PBEsol predicts that randomly placed Zr atoms on Rh sites in Rh (space group Fm-3m) (12.0 per 100 lattice sites) has a typical nearest-neighbour Zr–Zr separation of 3.01 Å, a typical shortest Zr–Rh distance for each Zr atom of 2.64 Å and a typical nearest-neighbour Rh–Rh separation of 2.65 Å.
PBEsol gives a random distribution of Zr on the Al sublattice of Al (space group No. 225) (2.9 defects per 100 lattice sites) a typical nearest-neighbour Zr–Zr separation of 4.50 Å, a typical shortest Zr–Al distance for each Zr atom of 2.84 Å and a typical nearest-neighbour Al–Al separation of 2.82 Å.